Computed values

bare Pt(111) slab, one impact of a neutral 4 eV Xe atom, 45° off normal, 0 K slab, initial line of flight 0.97 and 1.34 Å from two Pt atoms of the top layer, depth z positive into the slab from the outermost host atom
functional: r²SCAN molecular dynamics
remark: one trajectory, not a mean
depth of the incident particle at 1.3 fs: -4.28 Å
depth of the incident particle at 27.2 fs: -3.83 Å
depth of the incident particle at 53.6 fs: -3.36 Å
depth of the incident particle at 80.1 fs: -2.90 Å
depth of the incident particle at 107.2 fs: -2.45 Å
depth of the incident particle at 136.8 fs: -2.09 Å

bare W(100), one impact of a neutral 8 eV He atom, incident along the normal, on a line that passes 1.87 Å from W at the top and 1.94 Å from W at the top, slab at 0 K, depths below the host's highest atom, negative above it
functional: r²SCAN molecular dynamics
remark: one trajectory, not a mean
depth of the incident particle at 0.7 fs: -2.97 Å
depth of the incident particle at 4 fs: -2.32 Å
depth of the incident particle at 7.4 fs: -1.67 Å
depth of the incident particle at 11 fs: -1.03 Å
depth of the incident particle at 15.1 fs: -0.39 Å
depth of the incident particle at 21.1 fs: 0.19 Å

graphite(0001) surface, one impact of a neutral 66 eV Ar atom, normal impact, aim point at in-plane distances of 0.70 and 0.72 Å from two outermost-layer C atoms, sample at 0 K, depths referenced to the topmost host atom, negative outward
functional: r²SCAN molecular dynamics
remark: one trajectory, not a mean
depth of the incident particle at 0.7 fs: -3.32 Å
depth of the incident particle at 4.4 fs: -2.67 Å
depth of the incident particle at 8 fs: -2.02 Å
depth of the incident particle at 11.9 fs: -1.38 Å
depth of the incident particle at 15.5 fs: -0.87 Å
depth of the incident particle at 16.5 fs: -0.75 Å

initially adsorbate-free p(2×2) asymmetric-dimer Si(100) slab with Cl added at an areal density of 10.2 nm⁻², one impact of a neutral 25 eV Ar atom, incident along the normal, aimed at a point 0.1 Å from the highest atom, which is Cl, on a line that passes 0.10 Å from Cl 1.0 Å above the top and 1.68 Å from Si at the top, slab at 0 K, depths below the host's highest atom, negative above it
functional: r²SCAN molecular dynamics
remark: one trajectory, not a mean
depth of the incident particle at 1.2 fs: -4.70 Å
depth of the incident particle at 7.1 fs: -4.05 Å
depth of the incident particle at 13.1 fs: -3.40 Å
depth of the incident particle at 19.5 fs: -2.77 Å
depth of the incident particle at 24.4 fs: -2.40 Å
depth of the incident particle at 46.1 fs: -2.13 Å

bare monoclinic HfO2(-111), one impact of a neutral 25 eV H atom, incident along the normal, on a line that passes 0.80 Å from O 1.2 Å below the top and 1.59 Å from Hf 1.2 Å below the top, slab at 0 K, depths below the host's highest atom, negative above it
functional: r²SCAN molecular dynamics
remark: the slab is thin for this impact; one trajectory, not a mean
depth of the incident particle at 31.6 fs: 14.73 Å